First-principles data

According to DD-r2SCANH, Al3As2InSb2 [R3m] (biaxial ε∥ = +3%, (0001) plane) has a computed smallest direct gap of 1.073 eV. According to DFT-HSE06, AlNTi2 MAX phase has a density of states within about 0.2 eV of the Fermi level of 0.354 states/eV per atom.